Computed values

Ga9Co2 (P21/c) by r2SCAN meta-GGA -> number of 3d electrons per cobalt atom in filled states 8.0, occupied Co 3d band center relative to the Fermi level -2.02 eV, number of 4s electrons per gallium atom in filled states 1.1, occupied Ga 4s band center relative to the Fermi level -6.33 eV, number of 4p electrons per gallium atom in filled states 2.0, occupied Ga 4p band center relative to the Fermi level -4.44 eV
Pd3Mn (Fm-3m) by r2SCAN meta-GGA -> number of 3d electrons per manganese atom in filled states 5.4, occupied Mn 3d band center relative to the Fermi level -3.08 eV, number of 4d electrons per palladium atom in filled states 9.4, occupied Pd 4d band center relative to the Fermi level -2.53 eV
Rh3SrSi2 (Imma) by r2SCAN meta-GGA -> number of 4d electrons per rhodium atom in filled states 8.5, occupied Rh 4d band center relative to the Fermi level -2.63 eV, number of 3p electrons per silicon atom in filled states 2.8, occupied Si 3p band center relative to the Fermi level -3.83 eV
TmRbBr4 (C2/c) by r²SCAN+rVV10 -> number of 4p electrons per rubidium atom in filled states 6.0, normalized first moment of the occupied Rb 4p projected density of states about the VBM -9.14 eV, number of 5d electrons per thulium atom in filled states 1.7, number of 4p electrons per bromine atom in filled states 5.5, normalized first moment of the occupied Br 4p projected density of states about the VBM -1.18 eV